Simulation summary

| Crystal | Space group | Theory | Formation energy [eV/atom] |
|---|---|---|---|
| monoclinic holmium pentaphosphide | P21/m, no. 11 | r2SCAN meta-GGA | -0.65 |
| trigonal KSc35As28Te14 | P-3, no. 147 | r2SCAN meta-GGA | -1.46 |